DFT results

Task: estimate the r2SCAN with half a core hole result for an O atom (neighbours Ga at 1.86 Å (which has 4 O), Zn at 1.99 Å (4 O), In at 2.14 Å (6 O); 2.71 Å from the defect) at an O vacancy (charge 0; the missing O was bonded to 3 In and 1 Zn; nearest metals In at 1.5 Å, In at 2.0 Å, In at 2.4 Å, Zn at 2.5 Å and Zn at 3.1 Å) in amorphous InGaZnO4 (a-InGaZnO4) (convolved with a 1 eV broadening function, energies calibrated on the observed peak of ZnO) (remark: such values missed their lab check; a learned potential made the glass).
Answer: O K-edge absorption onset at a cross section of 0.25 Mb 531.33 eV, centroid energy of the O K-edge absorption spectrum between 528 and 548 eV 538.67 eV, 1st peak energy in O K-XANES (of 3 peaks) 534.4 eV, energy position of oxygen K-edge XANES peak 2 of 3 538.1 eV and hν at O K-edge XAS peak 3 of 3 547.3 eV

Q: What does r2SCAN with half a core hole give for an O atom (neighbours Ga at 1.83 Å (which has 4 O), Zn at 1.98 Å (4 O), In at 2.14 Å (5 O)) in amorphous mixed oxide of indium, gallium and zinc in the atomic proportions 1:1:4 (defect-free, melt-quenched sample 3, broadened by 1 eV, energy scale aligned to the experimental peak of ZnO) (remark: such values missed their lab check; a learned potential made the glass)?
A: The O K-edge absorption onset at a cross section of 0.25 Mb is 531.85 eV, the centroid energy of the O K-edge absorption spectrum between 528 and 548 eV is 538.71 eV, the 1st peak energy in O K-XANES (of 3 peaks) is 537.4 eV, the energy position of oxygen K-edge XANES peak 2 of 3 is 540.3 eV and the hν at O K-edge XAS peak 3 of 3 is 544.6 eV.

Q: What does r2SCAN with a full core hole give for an O atom (neighbours Ga at 1.76 Å (which has 3 O), In at 2.08 Å (5 O), Zn at 2.11 Å (4 O); 3.23 Å from the defect) at an O vacancy (charge +2; the missing O was bonded to 2 Ga and 2 Zn; nearest metals Zn at 2.4 Å, Ga at 2.4 Å, Zn at 2.5 Å, Ga at 3.0 Å and Zn at 3.1 Å) in amorphous mixed oxide of indium, gallium and zinc in the atomic proportions 1:3:6 (convolved with a 1 eV broadening function, energies calibrated on the observed peak of ZnO) (remark: such values missed their lab check; a learned potential made the glass)?
A: The O K-edge absorption onset at a cross section of 0.25 Mb is 530.95 eV, the centroid energy of the O K-edge absorption spectrum between 528 and 548 eV is 538.41 eV, the 1st peak energy in O K-XANES (of 4 peaks) is 532.6 eV, the energy position of oxygen K-edge XANES peak 2 of 4 is 535.0 eV, the hν at O K-edge XAS peak 3 of 4 is 540.9 eV and the energy of the 4th of 4 peaks in the oxygen K-edge X-ray absorption spectrum is 545.1 eV.

Q: What does r2SCAN with half a core hole give for an O atom (neighbours In at 2.06 Å (which has 4 O), Zn at 2.10 Å (4 O), In at 2.19 Å (6 O), In at 2.32 Å (5 O)) in amorphous mixed oxide of indium, gallium and zinc in the atomic proportions 5:1:6 (defect-free, melt-quenched sample 4, broadened by 1 eV, energy scale aligned to the experimental peak of ZnO) (remark: such values missed their lab check; a learned potential made the glass)?
A: The O K-edge absorption onset at a cross section of 0.25 Mb is 530.91 eV, the centroid energy of the O K-edge absorption spectrum between 528 and 548 eV is 538.40 eV, the 1st peak energy in O K-XANES (of 2 peaks) is 532.7 eV and the energy position of oxygen K-edge XANES peak 2 of 2 is 538.2 eV.

Q: What does r2SCAN with a full core hole give for an O atom (neighbours Ga at 1.88 Å (which has 5 O), Zn at 1.95 Å (5 O), In at 2.06 Å (5 O)) in amorphous In-Ga-Zn oxide (In:Ga:Zn = 2:1:1) (defect-free, quenched sample 2, 1 eV broadening, energy scale calibrated to ZnO's measured peak) (remark: such values missed their lab check; a learned potential made the glass)?
A: The O K-edge absorption onset at a cross section of 0.25 Mb is 531.14 eV, the centroid energy of the O K-edge absorption spectrum between 528 and 548 eV is 538.71 eV, the 1st peak energy in O K-XANES (of 3 peaks) is 534.1 eV, the energy position of oxygen K-edge XANES peak 2 of 3 is 537.7 eV and the hν at O K-edge XAS peak 3 of 3 is 541.5 eV.

Q: What does LAK with a full core hole on r2SCAN geometries give for the O atom (of those within 4 Å) whose 1s level changes most at an O vacancy (charge 0) in a-InGaO (In:Ga = 3:1) (remark: such values missed their lab check; a learned potential made the glass; some sites may ionize in a larger cell; some sites aren't minima in HSE06; some sites include a lasting rearrangement of the glass)?
A: The O K-edge onset (σ = 0.25 Mb, 1 eV broadening, calibrated to expt. ZnO peak, avg. of 14 sites) is 531.26 eV, the lower end of the range of oxygen K-edge onsets across 14 sites (defined at 0.25 Mb, 1 eV spectral broadening, energy axis calibrated with the measured ZnO peak) is 529.79 eV, the oxygen K-edge X-ray absorption threshold, highest of 14 sites, taken where the cross section reaches 0.25 Mb with 1 eV broadening and calibration against the measured peak of ZnO is 531.93 eV, the standard deviation (1σ) of the O K-edge absorption onset over 14 sites is 0.54 eV, the O K-edge absorption onset averaged over the 5 sites bonded to 2 In and 1 Ga (0.25 Mb threshold, 1 eV broadening, calibrated to the measured ZnO peak) is 531.61 eV and the O K-edge onset for O bonded to 3 In (σ = 0.25 Mb, 1 eV broadening, calibrated to expt. ZnO peak, avg. of 4 sites) is 530.77 eV.

Task: estimate the r2SCAN with half a core hole result for an O atom (neighbours Ga at 1.86 Å (which has 5 O), In at 2.08 Å (5 O), In at 2.08 Å (5 O)) in amorphous mixed oxide of indium, gallium and zinc in the atomic proportions 1:2:1 (defect-free, melt-quenched sample 2, broadened by 1 eV, energy scale aligned to the experimental peak of ZnO) (remark: such values missed their lab check; a learned potential made the glass).
Answer: O K-edge absorption onset at a cross section of 0.25 Mb 530.89 eV, centroid energy of the O K-edge absorption spectrum between 528 and 548 eV 538.97 eV, 1st peak energy in O K-XANES (of 4 peaks) 532.2 eV, energy position of oxygen K-edge XANES peak 2 of 4 537.9 eV, hν at O K-edge XAS peak 3 of 4 539.5 eV and energy of the 4th of 4 peaks in the oxygen K-edge X-ray absorption spectrum 545.8 eV

Q: What does r2SCAN with a full core hole give for an O atom (neighbours Zn at 2.00 Å (which has 5 O), In at 2.10 Å (4 O), In at 2.30 Å (5 O), In at 2.31 Å (5 O); 2.6 Å from the defect) at an O vacancy (charge 0; the missing O was bonded to 1 In, 1 Ga and 1 Zn; nearest metals Ga at 1.6 Å, Zn at 1.7 Å, In at 2.3 Å, In at 3.0 Å and Zn at 3.1 Å) in amorphous mixed oxide of indium, gallium and zinc in the atomic proportions 4:2:3 (convolved with a 1 eV broadening function, energies calibrated on the observed peak of ZnO) (remark: such values missed their lab check; a learned potential made the glass)?
A: The O K-edge absorption onset at a cross section of 0.25 Mb is 531.03 eV, the centroid energy of the O K-edge absorption spectrum between 528 and 548 eV is 538.19 eV, the 1st peak energy in O K-XANES (of 3 peaks) is 534.7 eV, the energy position of oxygen K-edge XANES peak 2 of 3 is 537.5 eV and the hν at O K-edge XAS peak 3 of 3 is 542.6 eV.

Q: What does r2SCAN with half a core hole give for an O atom (neighbours Ga at 1.81 Å (which has 4 O), Zn at 1.90 Å (5 O), In at 2.23 Å (6 O); 3.4 Å from the defect) at an O vacancy (charge 0; the missing O was bonded to 2 In and 1 Ga; nearest metals In at 1.7 Å, In at 2.3 Å, Ga at 2.4 Å, Ga at 3.1 Å and Zn at 3.5 Å) in amorphous mixed oxide of indium, gallium and zinc in the atomic proportions 3:1:2 (convolved with a 1 eV broadening function, energies calibrated on the observed peak of ZnO) (remark: such values missed their lab check; a learned potential made the glass; it may ionize in a larger cell)?
A: The O K-edge absorption onset at a cross section of 0.25 Mb is 531.73 eV, the centroid energy of the O K-edge absorption spectrum between 528 and 548 eV is 539.06 eV, the 1st peak energy in O K-XANES (of 3 peaks) is 534.9 eV, the energy position of oxygen K-edge XANES peak 2 of 3 is 538.6 eV and the hν at O K-edge XAS peak 3 of 3 is 546.3 eV.

Task: estimate the r2SCAN with a full core hole result for an O atom (neighbours Ga at 2.02 Å (which has 5 O), In at 2.07 Å (5 O), In at 2.10 Å (5 O)) in amorphous In-Ga oxide (In:Ga = 1:1) (defect-free, quenched sample 1, 1 eV broadening, energy scale calibrated to ZnO's measured peak) (remark: such values missed their lab check; a learned potential made the glass).
Answer: O K-edge absorption onset at a cross section of 0.25 Mb 530.90 eV, centroid energy of the O K-edge absorption spectrum between 528 and 548 eV 538.44 eV, 1st peak energy in O K-XANES (of 4 peaks) 533.2 eV, energy position of oxygen K-edge XANES peak 2 of 4 535.3 eV, hν at O K-edge XAS peak 3 of 4 537.7 eV and energy of the 4th of 4 peaks in the oxygen K-edge X-ray absorption spectrum 542.2 eV

Task: estimate the r2SCAN with a full core hole result for an O atom (neighbours In at 2.08 Å (which has 6 O), In at 2.17 Å (5 O), In at 2.18 Å (4 O); 2.82 Å from the defect) at an O vacancy (charge 0; the missing O was bonded to 3 In; nearest metals In at 1.9 Å, In at 1.9 Å, In at 2.0 Å, Ga at 3.5 Å and In at 3.8 Å) in amorphous mixed oxide of indium, gallium and zinc in the atomic proportions 3:1:1 (convolved with a 1 eV broadening function, energies calibrated on the observed peak of ZnO) (remark: such values missed their lab check; a learned potential made the glass).
Answer: O K-edge absorption onset at a cross section of 0.25 Mb 530.22 eV, centroid energy of the O K-edge absorption spectrum between 528 and 548 eV 538.27 eV, 1st peak energy in O K-XANES (of 4 peaks) 532.3 eV, energy position of oxygen K-edge XANES peak 2 of 4 538.4 eV, hν at O K-edge XAS peak 3 of 4 542.1 eV and energy of the 4th of 4 peaks in the oxygen K-edge X-ray absorption spectrum 545.1 eV

Q: What does r2SCAN with half a core hole give for an O atom (neighbours Ga at 1.80 Å (which has 4 O), In at 2.11 Å (5 O), In at 2.17 Å (5 O); 1.6 Å from the defect) at an O vacancy (charge +2; the missing O was bonded to 2 In, 1 Ga and 1 Zn; nearest metals Zn at 2.0 Å, Ga at 2.4 Å, In at 2.4 Å, In at 2.4 Å and Zn at 3.2 Å) in amorphous mixed oxide of indium, gallium and zinc in the atomic proportions 2:1:2 (convolved with a 1 eV broadening function, energies calibrated on the observed peak of ZnO) (remark: such values missed their lab check; a learned potential made the glass; includes a lasting rearrangement of the glass)?
A: The O K-edge absorption onset at a cross section of 0.25 Mb is 531.80 eV, the centroid energy of the O K-edge absorption spectrum between 528 and 548 eV is 538.89 eV, the 1st peak energy in O K-XANES (of 4 peaks) is 533.9 eV, the energy position of oxygen K-edge XANES peak 2 of 4 is 536.4 eV, the hν at O K-edge XAS peak 3 of 4 is 540.8 eV and the energy of the 4th of 4 peaks in the oxygen K-edge X-ray absorption spectrum is 545.8 eV.

Q: What does r2SCAN with half a core hole give for an O atom (neighbours In at 2.05 Å (which has 5 O), In at 2.08 Å (6 O), In at 2.11 Å (6 O)) in amorphous mixed oxide of indium, gallium and zinc in the atomic proportions 4:1:1 (defect-free, melt-quenched sample 3, broadened by 1 eV, energy scale aligned to the experimental peak of ZnO) (remark: such values missed their lab check; a learned potential made the glass)?
A: The O K-edge absorption onset at a cross section of 0.25 Mb is 531.32 eV, the centroid energy of the O K-edge absorption spectrum between 528 and 548 eV is 538.34 eV, the 1st peak energy in O K-XANES (of 2 peaks) is 533.3 eV and the energy position of oxygen K-edge XANES peak 2 of 2 is 538.1 eV.

Task: estimate the LAK with a full core hole on r2SCAN geometries result for an O atom (of a hydroxyl; neighbours Ga at 1.95 Å (which has 4 O), Zn at 2.01 Å (4 O), In at 2.35 Å (5 O); H at 0.981 Å; 0.98 Å from the defect) at interstitial H (charge +1; as a hydroxyl; nearest metals Ga at 2.5 Å, Zn at 2.6 Å, Zn at 2.6 Å, Ga at 2.7 Å and In at 2.7 Å) in amorphous mixed oxide of indium, gallium and zinc in the atomic proportions 1:1:2 (convolved with a 1 eV broadening function, energies calibrated on the observed peak of ZnO) (remark: such values missed their lab check; a learned potential made the glass).
Answer: O K-edge absorption onset at a cross section of 0.25 Mb 534.36 eV, centroid energy of the O K-edge absorption spectrum between 528 and 548 eV 539.51 eV, 1st peak energy in O K-XANES (of 2 peaks) 536.0 eV and energy position of oxygen K-edge XANES peak 2 of 2 539.0 eV

Q: What does LAK with a full core hole on r2SCAN geometries give for an O atom (neighbours In at 2.10 Å (which has 5 O), In at 2.15 Å (6 O), In at 2.26 Å (6 O)) in amorphous In2O3 (a-In2O3) (defect-free, melt-quenched sample 2, broadened by 1 eV, energy scale aligned to the experimental peak of ZnO) (remark: such values missed their lab check; a learned potential made the glass)?
A: The O K-edge absorption onset at a cross section of 0.25 Mb is 530.72 eV, the centroid energy of the O K-edge absorption spectrum between 528 and 548 eV is 537.79 eV, the 1st peak energy in O K-XANES (of 3 peaks) is 532.9 eV, the energy position of oxygen K-edge XANES peak 2 of 3 is 537.3 eV and the hν at O K-edge XAS peak 3 of 3 is 543.7 eV.

Task: estimate the r2SCAN with half a core hole result for an O atom (neighbours In at 2.07 Å (which has 5 O), In at 2.10 Å (6 O), In at 2.16 Å (6 O)) in amorphous mixed oxide of indium, gallium and zinc in the atomic proportions 10:1:1 (defect-free, melt-quenched sample 2, broadened by 1 eV, energy scale aligned to the experimental peak of ZnO) (remark: such values missed their lab check; a learned potential made the glass).
Answer: O K-edge absorption onset at a cross section of 0.25 Mb 531.15 eV, centroid energy of the O K-edge absorption spectrum between 528 and 548 eV 538.05 eV, 1st peak energy in O K-XANES (of 3 peaks) 533.7 eV, energy position of oxygen K-edge XANES peak 2 of 3 536.0 eV and hν at O K-edge XAS peak 3 of 3 539.4 eV